La-doped wurtzite AlN with La on 16.7% of cation sites, (0001) film at +1% biaxial strain, one quasi-random Al40La8N48 cell, lowest unconstrained path found for polarization reversal in 48 formula units by LDA (remark: not checked against measurements) -> polarization switching barrier 47.8 meV per formula unit
amorphous In-Ga-Zn-O (In:Ga:Zn = 1:2:1), O atom (bonded to 3 Ga and 1 Zn; 3.05 Å from the defect) at an O vacancy (charge +2; the missing O was bonded to 1 In and 2 Ga; nearest metals In at 1.8 Å, Ga at 2.1 Å, Ga at 2.9 Å, Zn at 3.2 Å and Ga at 3.3 Å) by HSE06 on r2SCAN geometries (remark: such values missed their lab check; a learned potential made the glass) -> ¹⁷O quadrupolar coupling constant C_Q 4.01 MHz
O at a subsurface interstitial site of Al-terminated Al3Ta(110), the most weakly bound atom of an adsorbed layer of 10.0 O atoms/nm² (7 per cell), with the others left on the surface, most stable site up to 2.15 Å deep by rev-vdW-DF2 (remark: metastable, as a structure with another adatom moved lies over 1 eV lower) -> signed vertical distance of O above the clean slab's top atoms -0.73 Å, distance between O and the closest Al atom 1.89 Å, distance between O and the closest Ta atom 2.17 Å, d(O–O) to the nearest other atom of the adlayer 2.56 Å, Bader charge on O -1.64 e
the gas-phase dissociative ionization e⁻ + POF → PO⁺ + F + 2 e⁻ by B2GP-PLYP-D3(BJ)//ωB97X-D3(BJ) (remark: not checked against measurements) -> 0 K thermochemical limit for the reaction 13.90 eV
aqueous reaction H2O + [Si(OH)3(OGa(OH)3)]⁻ → Si(OH)4 + [Ga(OH)4]⁻, undissociated molecules at 1 mol/L in pure water, no explicit solvent by PBE0-D3(BJ)/SMD//B3LYP-D4 (remark: checked against only a few measurements) -> reaction Gibbs energy ΔrG at 25 °C 19.9 kJ/mol
wurtzite ZnO, stress-free, single domain by r2SCAN+rVV10 -> stiffness coefficient C11 211 GPa, stiffness coefficient C12 134 GPa, stiffness coefficient C13 119 GPa, stiffness coefficient C33 223 GPa, stiffness coefficient C44 36 GPa
bare ZrN(100), surface Zr atom (bonded to 5 N; 0.1 Å below the surface's top heavy atom; one of 13 alike) by r2SCAN+rVV10 -> shortest Zr-N bond distance 2.17 Å, d_max(Zr–N) 2.29 Å
adsorbed cyclo-CCHCHCHCHCH on the Si-terminated (210) surface of TiSi (indexed with b < c < a) by RPBE//rev-vdW-DF2 (remark: the same calculation in rev-vdW-DF2 missed its lab check) -> E_form using CH4 gas and H2 gas as references 7.88 eV
amorphous Si2N2O with 1.7 NH2, 3.4 OH and 3.4 NH per nm², tricarbonyl(trimethylenemethane)ruthenium adsorbed on a full inhibitor layer of (dimethylamino)trimethylsilane (bound by SiMe3(NMe2) + H* → SiC3H9* + C2H7N; 2.5 per nm²), less one molecule per cell,, 1.18 nm² cell by transition-state theory on HSE06-D3(BJ)//r2SCAN+rVV10 (remark: not checked against measurements; one patch of a glass that a learned potential made; the slab has a lower form; with estimated vibrations) -> Arrhenius activation energy of molecular desorption at 250 °C 0.53 eV, log10[k_des,mol (s⁻¹)] at 150 °C 11.3, log10[k_des,mol (s⁻¹)] at 250 °C 12.5
monoclinic ZrO2 in P2_1/c, V_O-Al_Zr, in its lowest form at each charge by HSE06 (remark: not checked against measurements) -> defect relaxation volume for q = 0 -3.3 Å3
RhSi (rhodium silicide) in P2_13, freestanding [100]-oriented nanowire, 0.46 nm in diameter,, 6 atoms per repeat, as Rh3Si3, 300 K, current along the wire by r²SCAN (remark: not checked against measurements; partly reconstructed from the ideal cut) -> Sharvin conductance at a Fermi-level offset of -0.2 eV 2.93 G₀, Sharvin conductance at a Fermi-level offset of -0.1 eV 2.99 G₀, Sharvin conductance at a Fermi-level offset of +0.1 eV 3.02 G₀, Sharvin conductance at a Fermi-level offset of +0.2 eV 3.63 G₀
CH3CH2CH2 on the Sc/Si-terminated ScSi(010) surface (c < a < b setting) by r2SCAN+rVV10//rev-vdW-DF2 (remark: the same calculation in rev-vdW-DF2 missed its lab check; the program warned about an electronic state) -> E_form using CH4 gas and H2 gas as references 1.35 eV
the reaction cyclo[CH2CH2CH2CH2CH2]* → cyclo[CH2CH2CH2CH2CH]* + H* on Al-terminated Al3Ti(110) by r2SCAN+rVV10//rev-vdW-DF2 (remark: not checked against measurements) -> energy change of the surface reaction, each species adsorbed on its own 0.58 eV
Si3N4(0001) (β phase) covered by NH2 at 6.0 per nm² and NH at 6.0 per nm², etch step (*N)2(*NH)SiF + CHF3(g) → (*N)2SiF2 + *NH(CHF2) (CHF3 breaking the Si-N back bond (to *NH)), 1.50 nm² cell by HSE06-D3(BJ)//r2SCAN+rVV10 with a ωB97M-V cluster correction (remark: r2SCAN+rVV10 missed its lab check on barriers) -> intrinsic activation energy (relative to the adsorbed reactant) 4.79 eV, ΔETS (relative to the separated reactants) 4.46 eV, reverse reaction barrier 1.64 eV, overall energy barrier (largest energy rise from any state to any later state) 4.79 eV
a-HfO2 (6.7 OH/nm²), reaction O-H* + Hf(NEtMe)4 → O-Hf(NEtMe)3* + HNEtMe (Hf(NEtMe)4 = tetrakis(ethylmethylamido)hafnium) at a full inhibitor layer of acetic acid (bound by AcOH + OH* → C2H3O2* + H2O; 6.7 per nm²), less one molecule per cell,, 1.19 nm² cell by optB88-vdW//r2SCAN+rVV10 (remark: not checked against measurements; a surface atom is drawn up, over an unknown barrier; one patch of a glass that a learned potential made) -> ΔE_rxn (separated reactants → adsorbed products) -0.95 eV
pair of neutral N and Cu atoms in vacuum, lowest electronic state found, head-on collision, by centre-of-mass energy by scalar-relativistic r2SCAN (remark: not checked against measurements) -> minimum internuclear distance at a collision energy of 1 eV 1.336 Å, minimum internuclear distance at a collision energy of 3 eV 1.269 Å, minimum internuclear distance at a collision energy of 10 eV 1.133 Å, minimum internuclear distance at a collision energy of 30 eV 0.953 Å, minimum internuclear distance at a collision energy of 100 eV 0.726 Å, minimum internuclear distance at a collision energy of 300 eV 0.543 Å
diamond (C), As_i, charge +2, 1 unpaired electron, no free-carrier scattering, 1e20 defects/cm³ by HSE06 (partly with r2SCAN force constants) + T-matrix and Boltzmann transport (remark: the same calculation in r2SCAN missed its lab check on dopants that give free carriers; leaves out scattering by the defect's spin or reorientation; from a small supercell, whose images affect the defect strongly) -> lattice thermal conductivity κL at 300 K with the defect modeled as a massless force-constant perturbation 627 W/(m K)
(101) surface of α-cristobalite SiO2 with a single-silanol density of 4.9 nm⁻², C atom (in C2H5F4W; bonded to 2 H, C and W) of the adsorbed product of the step O-WF5* + BEt3 → O-WEtF4* + BEt2F (earlier: WF6 binds at O-H and loses F as HF), coverage 0.61 per nm² by PBEsol ΔSCF on r2SCAN+rVV10 geometries (remark: not checked against measurements; the product may have lower forms) -> core-level C 1s binding-energy shift (relative to C bonded to 3 H and C in gaseous BEt3) -0.35 eV
dissociation of ZrCl4(C2H4) into ZrCl3(C2H4) and Cl in the gas phase by ωB97M-V//ωB97X-D3(BJ) (remark: not checked against measurements) -> D_0 4.03 eV
wurtzite GaN with Ge on 12.5% of the cation sites and compensating vacancies on 4.17% of the cation sites, stress-free, one quasi-random Ga40Ge6N48 cell, lowest unconstrained path found for polarization reversal in 48 formula units by HSE06 on r2SCAN+rVV10 geometries (remark: not checked against measurements) -> polarization switching barrier 99.4 meV per formula unit
gaseous B(OiPr), name: isopropoxoboron by ωB97M-V without VV10//ωB97X-D3(BJ) -> μ 4.46 D
perovskite CaTiO3 with 2 La for Ca and 2 Al for Ti in 8 formula units, one quasi-random cell, stress-free, space group P1, pseudocubic axes a ≤ b ≤ c, single domain at 0 K and fixed strain by PBEsol (remark: the same calculation in r2SCAN+rVV10 missed its lab check; the perovskite cell's tilts and polarity may come from its cation order; the cell is polar, so this may be a frozen ferroelectric's response; r2SCAN+rVV10 overestimates undoped CaTiO3's permittivity) -> smallest principal static dielectric constant εs,min 80.1, middle principal value of the diagonalised static permittivity tensor 94.0, largest eigenvalue of the static dielectric tensor 108
amorphous In-Ga-Zn-O (In:Ga:Zn = 3:1:2), O atom (neighbours In at 2.08 Å (which has 6 O), In at 2.14 Å (5 O), In at 2.15 Å (5 O), In at 2.63 Å (5 O); 2.65 Å from the defect) at an O vacancy (charge 0; the missing O was bonded to 3 In; nearest metals In at 1.8 Å, In at 1.8 Å, In at 2.1 Å, Ga at 3.6 Å and Zn at 3.7 Å), 1 eV broadening, energy scale calibrated to ZnO's measured peak by r2SCAN with half a core hole (remark: not checked against measurements; a learned potential made the glass) -> X-ray absorption cross-section σ at O K-edge peak 1 of 3 1.21 Mb, X-ray absorption cross-section σ at the 2nd of 3 O K-edge peaks 0.80 Mb, maximum cross-section of the 3rd of 3 peaks in the O K-edge absorption spectrum 0.54 Mb
CNC(CH2)NC adsorbed on Ni(111) by optB88-vdW//rev-vdW-DF2 (remark: the same calculation in rev-vdW-DF2 missed its lab check) -> formation energy referenced to gas-phase CH4, NH3 and H2 6.02 eV